First-principles data

PET-OMat-S+D3(BJ) (machine-learned potential) gives tetragonal RbLiTeO4 (I-4) a Voigt–Reuss–Hill shear modulus of 13.52 GPa, an E_Hill of 34.41 GPa, a second-order elastic constant C11 of 53.70 GPa, a second-order elastic constant C12 of 21.28 GPa, a second-order elastic constant C13 of 12.79 GPa and a second-order elastic constant C33 of 34.45 GPa.
PET-MAD-S 1.6+D3(BJ) (machine-learned potential) predicts that rhombohedral ordered Hg0.25Zn0.75S (R3m) has a mean atomic volume of 20.7 Å3/atom.